Calculated properties

With optB88-vdW//rev-vdW-DF2, we obtain for cyclo[CH(SiH)CHCHCHCH] adsorbed on Si/Ti-terminated C54-TiSi2(131) (axes a < b < c) (remark: the same calculation in rev-vdW-DF2 missed its lab check; some starts fell apart, so it may be short-lived) a formation energy (against SiH4(g), CH4(g) and H2(g)) of 3.98 eV.
With rev-vdW-DF2, we obtain for Ta(CH3)(NH)Cl on N-terminated ε-TaN(10-11) (remark: this method missed its lab check; some starts fell apart, so it may be short-lived) a formation energy (against Ta(s), CH4(g), HCl(g), NH3(g) and H2(g)) of -3.85 eV.
Calculations on H_i near the HfO2/SiO2/Si0.75Ge0.25(001) interface (Si0.75Ge0.25 strained to Si) (0.1 Å into the Si0.75Ge0.25 from interface 1, the upper (001) face of Si0.75Ge0.25 against SiO2, bonded to 1 Ge + 1 Si at charge +1, bonded to 1 Si at charge -1, Fermi level at the VBM of Si0.75Ge0.25, against H2 molecules) with HSE06 (remark: one site in one model; not checked against measurements) yield a formation energy (charge +1) of 0.46 eV, a formation energy (charge 0) of 0.96 eV and a formation energy (charge -1) of 1.66 eV.
Calculations on N-doped amorphous Ga-Zn-O (one N_O, Ga:Zn = 1:2) (O site originally coordinated by Ga (1.85 Å) and three Zn (2.01, 2.01, 2.10 Å), EF at the CBM, referenced to ½N2 and ½O2) with HSE06 (remark: a learned potential made the glass; not checked against measurements, and a related check on crystals missed; a single hole may be bound too weakly; one site in one model; may include the glass's own relaxation) yield a formation energy (charge 0) of 4.89 eV.
With HSE06, we obtain for near-interface O vacancy in HfSiO4/Si(001) (2.7 Å into the amorphous HfSiO4 from interface 1, the upper (001) face of Si against HfSiO4, at a site bonded to 2 Hf + 1 Si, Fermi level at the VBM of Si, against O2 molecules) (remark: one site in one model; includes a wider rearrangement of the stack; not checked against measurements) a formation energy (charge +1) of 5.95 eV.
With HISS, we obtain for interstitial H near the interface of Al2O3 on Ge(001) (6.8 Å into the Ge from interface 2, the lower (001) face of Ge against Al2O3, bonded to 2 Ge at charge +1, bonded to 1 Ge at charge -1, Fermi level at the VBM of Ge, against H2 molecules) (remark: one site in one model; not converged with the cell's size; not checked against measurements) a formation energy (charge 0) of 1.72 eV.
With r2SCAN+rVV10//rev-vdW-DF2, we obtain for atomic O on NbSi2(10-12), Si termination, precovered by 13.7 Si per nm² (in-plane cell area 1.53 nm²) (remark: the same calculation in rev-vdW-DF2 missed its lab check on clean surfaces; the layer has a lower arrangement that the search missed) a formation energy (against H2O(g) and H2(g)) of -1.43 eV.
Calculations on interstitial oxygen near the interface of amorphous Al2O3 on (-201) β-Ga2O3 (4.2 Å into the β-Ga2O3 from interface 1, bonded to 2 O at charge +2, bonded to 3 Ga at charge -2, Fermi level at the VBM of β-Ga2O3, against O2 molecules) with HSE06 (remark: one site in one model; its depth differs with its charge; not checked against measurements) yield a formation energy (charge +1) of 0.86 eV.
With HISS, we obtain for As substituting for Al near the interface of Al2O3 with the cation-terminated In0.5Ga0.5As(001) surface (5.8 Å into the amorphous Al2O3 from interface 1, the upper cation-terminated (001) face of In0.5Ga0.5As against Al2O3, at a site bonded to 5 O, Fermi level at the VBM of In0.5Ga0.5As, against grey As and fcc Al) (remark: one site in one model; includes a wider rearrangement of the stack; not converged with the cell's size; a hybrid's energy for a metal is a doubtful reference; not checked against measurements) a formation energy (charge 0) of 5.62 eV.
With HSE06, we obtain for interstitial oxygen near the SiO2/Si(111) heterointerface (d = 0.7 Å into Si, interface 1, q = 0: bonded to 2 Si, q = -2: bonded to 2 Si, EF at VBM of Si, referenced to O2 molecules) (remark: one site in one model; its rebonding leaves an atom further out short of a bond; not checked against measurements) a formation energy (charge -1) of 0.13 eV and a formation energy (charge -2) of 1.47 eV.
Calculations on Cl_i in amorphous Ga2O3 (where the charge -1 state is a chloride ion with Cl bound to one Ga at 2.37 Å and another at 2.46 Å, Fermi energy at the conduction band edge, relative to half a Cl2 molecule) with DD-PBE0 (remark: a learned potential made the glass; not checked against measurements; one site in one model; includes a lasting rearrangement of the glass) yield a formation energy (charge -1) of -2.00 eV.
Calculations on AlH(N(CH3)2) adsorbed on Al/Cu-terminated η2-CuAl(001) (axes b < c < a) with r2SCAN+rVV10//rev-vdW-DF2 (remark: the same calculation in rev-vdW-DF2 missed its lab check) yield a formation energy (against Al(s), CH4(g), NH3(g) and H2(g)) of 0.39 eV.
With HSE06, we obtain for interstitial N2 in amorphous In-Ga-O (In:Ga = 2:1) (adjacent to a void, where the charge 0 state is an N2 molecule with one N bound to In (2.45 Å) and one bound to no metal, Fermi energy at the conduction band edge, relative to gaseous N2) (remark: a learned potential made the glass; not checked against measurements; without dispersion; one site in one model) a formation energy (charge 0) of 1.04 eV.
With HISS, we obtain for the Si-site vacancy in the interface region of SiO2 on a 4H-SiC(11-20) substrate (0.7 Å into the 4H-SiC from interface 1, at a site bonded to 3 C + 1 O, Fermi level at the VBM of 4H-SiC, against Si) (remark: one site in one model; not converged with the cell's size; not checked against measurements) a formation energy (charge -4) of 21.09 eV.
With rev-vdW-DF2, we obtain for SiH2Cl on Si-terminated CoSi2(111) with 5.4 Co atoms per nm² preadsorbed (in-plane cell area 1.12 nm²) (remark: this method missed its lab check on clean surfaces) a formation energy (against SiH4(g), HCl(g) and H2(g)) of -3.21 eV and a change in adsorption energy from the clean surface (positive if weaker) of -1.46 eV.
Calculations on atomic W adsorbed on Si-terminated tetragonal WSi2(112) precovered with 14.5 Si per nm² (1.24 nm² cell) with RPBE//rev-vdW-DF2 (remark: the same calculation in rev-vdW-DF2 missed its lab check on clean surfaces; an adsorbed state may be short-lived; the search may have missed a lower arrangement of the layer) yield a formation energy (against W(s)) of 0.56 eV and a change in adsorption energy from the clean surface (positive if weaker) of -0.75 eV.